Computed values

PBE+D3(BJ) run on InSbSe2Te (R3m) finished: E_f = -0.29 eV per atom
GGA-PBEsol run on 3C-silicon carbide, uniaxial strain ε = +2% along [110] finished: static dielectric constant ε0 = 10.5; vs experimental value: unstrained SiC (3C, F-43m): static permittivity 9.75